Compound & System & Theory & Remark & Result \\
\hline
H interstitial near the GeO2–Ge(001) interface & z = 0.3 Å into a-GeO2 (z = 0 at interface 2), nearest bonded atoms 1 O at q = +1 and 1 Ge at q = -1 & r2SCAN & one site in one model; one charge is only metastable; its rebonding leaves an atom further out short of a bond; the same calculation in HSE06 missed its lab check & (+1/0) charge transition level above the Ge VBM 1.24 eV; (+1/-1) charge transition level above the Ge VBM 0.70 eV \\
Ge dangling bond back-bonded to three Ge atoms, plus added OH, near the HfO2/Ge(001) interface & 0.6 Å deep in Ge, interface 2, bottom Ge(001)/HfO2 interface & r2SCAN & one site in one model; one charge is only metastable; a lower structure may be missing; the passivant also bonds to other atoms; the passivant doesn't stay bonded at the defect; the defect moves or rebonds away from this site; the same calculation in HSE06 missed its lab check & (-1/-2) charge transition level above the Ge VBM 0.48 eV \\
interstitial H near the interface of pseudomorphic Ge on Si(001) & 0.0 Å into the Si from interface 1, bonded to 1 Ge + 1 Si at charge +1, bonded to 1 Si at charge -1 & TASK & one site in one model; a metastable level in HSE06; the same calculation in HSE06 missed its lab check & (+1/0) charge transition level above the Ge VBM 0.01 eV \\
O interstitial near the Al2O3–Ge(001) interface & 1.5 Å into the Ge from interface 2, the lower (001) face of Ge against Al2O3, bonded to 2 Ge at charge 0, bonded to 1 Al + 2 Ge at charge -2 & HISS & one site in one model; one charge is only metastable; not converged with the cell's size; the same calculation in HSE06 missed its lab check & (0/-1) charge transition level above the Ge VBM 1.58 eV; (0/-2) charge transition level above the Ge VBM 1.20 eV \\
H interstitial near the SiO2–Ge(001) interface & z = 2.4 Å into a-SiO2 (z = 0 at interface 2), nearest bonded atoms 1 O at q = +1 and 1 H at q = -1 & HSE06 & one site in one model; one charge is only metastable; the defect moves or rebonds away from this site; this method missed its lab check & (0/-1) charge transition level above the Ge VBM -0.14 eV; EC − Et (0/-1, Ge) 0.81 eV; thermodynamic charge-state transition energy (0/-1) measured from the valence band top of amorphous SiO2 3.55 eV; energy from the 0/-1 transition level up to the amorphous SiO2 CBM 3.92 eV \\